{"compound": "protolytic equilibrium [TaO(C2HO4)(C2O4)(H2O)2] ⇌ [Ta(C2O4)2(OH)2(H2O)]⁻ + H⁺ in aqueous medium", "system": "ligand, in any protonation state: oxalate", "method": "ωB97M-V/SMD//B3LYP-D4 with 12 explicit outer waters plus a DLPNO-CCSD(T) correction found without them", "remark": "the same calculation in ωB97M-V/SMD missed its lab check; the method's mean absolute error on like measurements is 1.9 log units", "−log Ka at 25 °C": 3.7}
{"compound": "tetragonal SrTiO3", "space_group": "I4/mcm", "system": "molybdenum substitutional on titanium, charge 0, spin 1, about C4h symmetry, nucleus: Ti with 6 O at 1.93 to 2.00 Å, 3.93 Å from the atom with the most spin, mean of 4 alike", "method": "r2SCAN on HSE06 geometries", "remark": "hardly checked against measurements for such a metal; some of the distortion may be the host's own; the orbital term is left out, and may be large; in a test radical the isotropic part was over 25% off the all-electron value", "axial component of the ⁴⁷Ti hyperfine tensor, (A∥ − a_iso)/2 [MHz]": 0.37}
{"compound": "As dangling bond (backed by one Al, one Ga and one In) with Se in place of the As near the interface of Al2O3 on As-terminated In0.5Ga0.5As(001)", "system": "bottom As-terminated (001) In0.5Ga0.5As/Al2O3 interface #2, site 0.8 Å into In0.5Ga0.5As", "method": "HISS", "remark": "one site in one model; the defect moves or rebonds away from this site; not checked against measurements", "passivation reaction energy (negative if exothermic) exchanging atoms with trigonal Se and grey As (Fermi level at mid-gap of In0.5Ga0.5As) [eV]": -1.04}
{"compound": "β-Ga2O3", "space_group": "C2/m", "system": "pair made of a magnesium substitutional on gallium and a nitrogen substitutional on oxygen, charge +3, spin 1/2, on the O site with 3 Ga at a mean 1.91 Å and the Ga site with 6 O at a mean 2.00 Å, about C1 symmetry, nucleus: N with 2 O at 1.34 Å and 1 Ga at 2.17 Å, part of the defect and with the most spin", "method": "r2SCAN on HSE06 geometries", "¹⁴N nuclear quadrupole coupling constant [MHz]": 4.48, "site spin magnetisation (Voronoi-cell integration) [electrons]": 0.620}
{"compound": "cleavage of chlorine from surface-bound SiCl2OH, with SiClOH and Cl both staying adsorbed, on Mo5Si3(110) terminated by silicon", "method": "RPBE//rev-vdW-DF2", "activation barrier relative to the adsorbed reactant [eV]": 0.36}
{"compound": "monolayer WSe2", "system": "one impact of a neutral 35 eV Ar atom, 0 K slab, normal-incidence trajectory whose line lies 0.51 Å from Se at the top and 1.48 Å from W 1.7 Å under the top, taken at the projectile's force maximum", "method": "r2SCAN molecular dynamics", "remark": "one trajectory, not a mean", "force F exerted on the projectile [eV/Å]": 63.0, "nearest-neighbour projectile–Se separation dNN [angstrom]": 1.50, "projectile depth below the topmost host atom (negative if above) [angstrom]": -1.18, "kinetic energy carried by the projectile [eV]": 6.49}
{"compound": "amorphous ternary oxide containing indium and gallium in a mole ratio of 1 to 2", "system": "O atom (bonded to 1 In and 2 Ga at 1.85 to 2.15 Å), quenched structure 3, no defects", "method": "LAK on r2SCAN geometries", "remark": "such values missed their lab check; a learned potential made the glass", "nuclear quadrupole coupling constant C_Q of ¹⁷O [MHz]": 5.79}
{"compound": "N1 Zr1", "space_group": "Fm-3m", "system": "lanthanum diffusion by exchange with a vacancy, substitutional on the Zr site, paired with V_Zr", "method": "PBEsol on r2SCAN geometries", "remark": "not checked against measurements", "solute–vacancy binding energy (positive = attractive) [eV]": 0.04}
{"compound": "single Co adatom at a densely packed step edge of Pt(100)", "method": "transition-state theory on RPBE with r2SCAN+rVV10's prefactor", "remark": "the same calculation in r2SCAN+rVV10 missed its lab check on barriers", "step-down hop rate per path at 25 °C [s⁻¹]": 0.00035, "step-down hop rate per path at 100 °C [s⁻¹]": 0.61, "step-down hop rate per path at 250 °C [s⁻¹]": 3000, "step-down hop rate per path at 400 °C [s⁻¹]": 340000}
{"compound": "bare Au(111)", "system": "ordered monolayer of the amine C8H19N (R-NH2 → RNH2*, R = octyl), 4.58 molecules per nm², 1 per cell", "method": "optB88-vdW on rev-vdW-DF2 geometries", "remark": "not checked against measurements; without the herringbone reconstruction", "SAM formation energy per molecule vs the unfunctionalized surface and gas-phase precursor (negative if exothermic) [eV]": -1.37}
{"compound": "amorphous ternary oxide containing indium and zinc in a mole ratio of 1 to 1", "system": "Zn atom (bonded to 4 O at 1.85 to 2.05 Å), quenched structure 6, no defects", "method": "r2SCAN with semicore states", "remark": "such values missed their lab check; a learned potential made the glass", "⁶⁷Zn NQCC (C_Q) [MHz]": -27.0}
{"compound": "B4 ZnO", "system": "aluminum substitutional on zinc, charge +1, C3v symmetry, local vibrational mode: the 2nd highest of 5, mainly a stretch of O-Al", "method": "HSE06 at r2SCAN's lattice", "remark": "its lab check passed, but had no case like this", "harmonic vibrational wavenumber [cm^-1]": 688}
{"compound": "baddeleyite-type HfO2", "system": "pair made of an indium substitutional on hafnium and a hydrogen interstitial, total spin moment of 1 μB in the -1 charge state and 0 μB in the -2 charge state, with a metastable structure in the -1 charge state", "method": "DFT (r2SCAN)", "remark": "one charge is never the lowest (negative U); the pair isn't bound at some charges", "mass-weighted displacement ΔQ between charge states -1 and -2 [amu^½ Å]": 3.64, "maximum ionic displacement between the -1 and -2 charge states [angstrom]": 0.51}
{"compound": "gaseous BH2(iPr)", "system": "name: isopropylborane", "method": "binary-encounter-Bethe (BEB) theory on G0W0 levels//ωB97X-D3(BJ)", "remark": "not checked against measurements", "12 eV total electron ionisation (EI) cross-section [Å²]": 0.110, "15 eV total electron ionisation (EI) cross-section [Å²]": 1.21, "20 eV total electron ionisation (EI) cross-section [Å²]": 3.99, "30 eV total electron ionisation (EI) cross-section [Å²]": 8.03, "50 eV total electron ionisation (EI) cross-section [Å²]": 11.1, "70 eV total electron ionisation (EI) cross-section [Å²]": 11.7}
{"compound": "4H-SiC", "space_group": "P63mc", "system": "B on C's site next to Sc on Si's site, 4H polytype, charge -1, spin 1/2, on the hexagonal site of C and the quasi-cubic site of Si, about Cs symmetry, nucleus: Si with 4 C at 1.86 to 1.89 Å, 4.52 Å from the atom with the most spin, mean of 2 alike", "method": "hybrid DFT (HSE06)", "remark": "the isotropic part lacks core polarization", "smallest-magnitude principal value of the ²⁹Si hyperfine tensor [MHz]": -13.4, "²⁹Si principal hyperfine coupling constant (intermediate in magnitude) [MHz]": -13.6, "largest-magnitude principal value of the ²⁹Si hyperfine tensor [MHz]": -20.3}
{"compound": "Si dangling bond back-bonded to two O atoms and one Si atom near the SiO2/Si0.75Ge0.25(110) interface (Si0.75Ge0.25 strained to Si)", "system": "1.4 Å into the amorphous SiO2 from interface 1, total charge 0, reaction: Si-H + NH3 → Si-NH2 + H2", "method": "HISS", "remark": "one path at one site in one model; an end point may not be fully relaxed; more than one step, with one saddle converged; not checked against measurements", "TS energy vs. isolated neutral passivated site + NH3(g) [eV]": 1.29}
{"compound": "elementary step Mo(N(CH3)2)4* → Mo(CH3NCH2)(N(CH3)2)3* + H* on the Al-covered Mo(110) surface (14.3 Al atoms nm⁻²)", "system": "supercell area of 1.75 nm²", "method": "rev-vdW-DF2", "remark": "the barrier may be too high, as the path starts above the reactants' lowest state", "r(C···H) of the scissile bond in the transition structure [angstrom]": 1.95, "imaginary frequency of the transition state (magnitude, rigid slab) [cm^-1]": 112, "net Bader charge on the adsorbate in the activated complex [e]": -0.06, "ΔE_ZPE‡ for the forward reaction [eV]": -0.16}
{"compound": "wurtzite AlN", "space_group": "P63mc", "system": "Zn on Al's site next to interstitial H, charge -1, spin 1/2, about Cs symmetry, nucleus: Al with 4 N at 1.88 to 1.91 Å and 1 H at 1.96 Å, 1.96 Å from the atom with the most spin, mean of 2 alike", "method": "PBEsol on HSE06 geometries", "remark": "this charge is never the stable one; the isotropic part lacks core polarization", "a_iso(²⁷Al) [MHz]": -3.75, "b(²⁷Al) = (A∥ − A_iso)/2 [MHz]": 1.75}
{"compound": "near-interface C dangling bond with three Si neighbours in SiO2 on the polar 4H-SiC surfaces", "system": "0.8 Å into the 4H-SiC from interface 2, the C face, (000-1), of 4H-SiC against SiO2, total charge 0, reaction: C-H → bare C + H on a nearby anion", "method": "r2SCAN + harmonic transition-state theory", "remark": "one path at one site in one model; the products have a lower arrangement; only H's modes are counted; no tunnelling; the same calculation in HSE06 missed its lab check", "kH/kD for the reverse reaction at 125 °C": 1.3, "kH/kD for the reverse reaction at 400 °C": 1.3}
{"compound": "polar orthorhombic (Pca21) Hf0.5Zr0.5O2 with Pr on 18.8% of the cation sites and compensating vacancies on 4.69% of the O sites", "system": "stress-free, one quasi-random Hf13Zr13Pr6O61 cell, single domain, axis 1 the long one and 3 along the polarization as counted from fluorite", "method": "DFT (r2SCAN)", "remark": "not checked against measurements; the polar phase is strongly distorted", "C44 [GPa]": 70, "C55 [GPa]": 59, "C66 [GPa]": 78}
{"compound": "gas-phase protolysis Ni(tmeda)ClF + HF → Ni(tmeda)F2 + HCl", "system": "tmeda: tetramethylethylenediamine", "method": "PBE0-D3(BJ)//ωB97X-D3(BJ)", "remark": "the same calculation in ωB97M-V missed its lab check on transition metals' reaction enthalpies", "ΔHr(T = 298 K) [kJ/mol]": 64.1}
{"compound": "aqueous SiH2(GeH3)-OH + H3PO4 reaction (Si–O cleavage, SiGe cluster model)", "system": "explicit solvation by 3 extra waters, 1 molar etchant, direct channel, not via an adduct", "method": "ωB97M-V/SMD//B3LYP-D4", "remark": "this method missed its lab check", "electronic energy change on forming the reactant complex from the isolated reactants [kJ/mol]": -38.5, "electronic energy of the transition state relative to the separated reactants (Si-O forms, Si-O breaks and 3 H transfers) [kJ/mol]": 13.6, "electronic energy of the post-reaction complex with respect to the separated reactants [kJ/mol]": -51.4}
{"compound": "restructured model of amorphous Si3N4 containing NH2 and NH", "system": "one impact of a neutral 5 eV Cl atom, along the normal, aimed 0.1 Å from the highest Si atom, closest distance of the line 0.60 Å to H 0.7 Å above the top and 0.66 Å to N at the top, with the slab at 0 K, depths taken from the host's highest atom, positive beneath, negative above", "method": "r2SCAN molecular dynamics", "remark": "the total energy wasn't well conserved; one trajectory, not a mean; a learned potential made the glass", "kinetic energy of the substrate at t = 99.2 fs [eV]": 1.70, "kinetic energy of the substrate at t = 115.4 fs [eV]": 1.98, "kinetic energy of the substrate at t = 156.1 fs [eV]": 3.61, "kinetic energy of the substrate at t = 196.1 fs [eV]": 2.70, "kinetic energy of the substrate at t = 236.7 fs [eV]": 2.87, "kinetic energy of the substrate at t = 277.3 fs [eV]": 2.11}
{"compound": "alpha-quartz GeO2", "system": "pair made of an oxygen vacancy and a hydrogen interstitial, charge -1, C2 symmetry, local vibrational mode: the 2nd highest of 4, a bend or wag of H across its bond to O", "method": "DFT (r2SCAN)", "remark": "the structure may be metastable in r2SCAN", "fraction of the mode's kinetic energy localized on the defect's H atom": 0.93, "fraction of the mode's kinetic energy on one O atom 0.97 Å from the defect H atom": 0.03, "angle between the c axis and the displacement of the defect H atom [degrees]": 59}
{"compound": "bare Si0.5Ge0.5(100), with buckled dimers (p(2×2))", "system": "N atom (bonded to H and 2 C, and to Si of the surface) of intact adsorbed HNMe2, coverage 0.82 per nm²", "method": "PBEsol ΔSCF on r2SCAN+rVV10 geometries", "remark": "one random arrangement of the alloy", "N 1s binding energy (referenced to the vacuum level of the adsorbate-free surface, calibrated to one measured line) [eV]": 406.12}
{"compound": "near-interface Si vacancy in SiO2/Si(111)", "system": "site with 4 bonded Si neighbours, 4.0 Å into Si from interface 1", "method": "TASK", "remark": "one site in one model; one charge is only metastable; a nearby site is lower; a lower state of another sort isn't counted; the same calculation in HSE06 missed its lab check", "+2/+1 trap level above the silicon valence band edge [eV]": -0.50, "+1/0 trap level above the silicon valence band edge [eV]": -0.33}
{"compound": "ligand redistribution SiF4(g) + SiCl(CH3)3(g) → SiClF3(g) + SiF(CH3)3(g)", "method": "ωB97X-D3(BJ)", "reacting Si-F bond length in reactant 1 [angstrom]": 1.57, "first-reactant Mayer bond order for the Si–F bond that undergoes reaction": 1.20, "first reactant's Hirshfeld charge on silicon [e]": 0.69, "second reactant's reacting Si–Cl bond length [angstrom]": 2.08, "Mayer's bond order for the reacting silicon-chlorine bond in the second-listed reactant": 1.09, "q(Si) (Hirshfeld, second reactant) [e]": 0.39}
{"compound": "Zr substituting for one Rh atom at a depth of 5.2 Å in Rh(110)", "method": "rev-vdW-DF2", "remark": "this method missed its lab check on pure metals", "E_sub (Zr replacing Rh, solid Zr and Rh as references) [eV]": -2.19}
{"compound": "HfSi2", "space_group": "Cmcm", "system": "Hf on Si's site paired with one Si vacancy", "method": "RPBE", "remark": "the same calculation in r2SCAN missed its lab check on diffusion in compounds; the path runs obliquely to this direction", "migration barrier along the a axis [eV]": 1.26, "sum of defect formation energy and migration barrier along a, stoichiometric crystal at 300 °C [eV]": 4.88, "a-direction migration barrier Em (reference: lowest metastable intermediate on the path) [eV]": 1.11}
{"compound": "monoclinic ZrO2", "system": "antimony interstitial, at the lowest point of the migration energy curve", "method": "DFT-PBEsol", "remark": "a rival form or path lies close; not checked against measurements", "algebraically smallest eigenvalue of Pij, the elastic dipole tensor, in the -1 charge state with EF at the valence-band edge (positive if the crystal expands) [eV]": 22.2, "intermediate principal component of the defect elastic dipole in charge state -1, Fermi energy at the valence-band maximum, positive for a defect that expands the host [eV]": 27.7, "highest elastic dipole principal value for the defect with charge -1, Fermi level at the top of the valence band (expansion positive) [eV]": 29.1}
{"compound": "reaction [Rh(H2O)6]³⁺ + NH3 ⇌ [Rh(NH3)(H2O)5]³⁺ + H2O in aqueous solution", "method": "r2SCAN-D4/SMD//B3LYP-D4 with 12 explicit outer waters", "remark": "the same calculation in ωB97M-V/SMD missed its lab check; the method's mean absolute error on like measurements is 2.9 log units", "log K for binding at 25 °C": 11.7}
{"compound": "Ni1 Si2", "space_group": "Fm-3m", "system": "chromium substitutional on silicon", "method": "DFT (r2SCAN)", "Bader charge on Cr [e]": 0.80, "local magnetic moment on Cr [μ_B]": 3.28, "defect relaxation volume [Å³]": -0.7, "shortest Cr-Ni interatomic distance [angstrom]": 2.48, "shortest Cr-Si interatomic distance [angstrom]": 2.63}